First-principles data

trigonal Al2MoTi [P3m1]
functional: PET-MAD-S 1.6 (machine-learned potential)
volume: 16.0 Å³ per atom

rhombohedral Al2GaScO6 [R3], R3 configuration, 38% heteroatomic pairs
functional: SevenNet-l3i5 (machine-learned potential)
volume: 9.8 Å³ per atom